When SrClI [F-43m] is calculated with DFT-PBE, the E_form is -2.1 eV/atom.
We ran PBE+D3(BJ) on VW3S2Se6 [Pm] and found that its mean atomic volume is 19 Å^3/atom.